Calculated properties

Calculations on Ca-doped monoclinic HfO2 (P21/c) with Ca on 6.25% of cation sites and charge-compensating vacancies on 3.12% of O sites (epitaxially strained to the (001) plane of the polar phase at -2% biaxial strain, in its own lowest-energy orientation, single Hf30Ca2O62 SQS) with r2SCAN (remark: not checked against measurements) yield a longest edge of the pseudocubic cell of 5.390 Å.